formula & case & functional & remark & work function [eV] \\
\hline
ordered NbS₁.₅Te₀.₅ & freestanding sheet, uniaxially strained by +1.6% along a shortest lattice vector, transverse dimensions unchanged & hybrid DFT (HSE06) & doubtful & 6.04 \\